Calculated properties

compound  case  theory  remark  W-C distance at the transition state (a bond that the reaction breaks) [Å]  lower bound on the transition state's imaginary frequency [cm-1]
bare Nb(110)  reaction W(CO)6 → W(CO)5* + CO* (dissociative adsorption), 1.23 nm² cell  r2SCAN+rVV10  the saddle covers only a later part of the step; the saddle may be that of another motion  3.35  204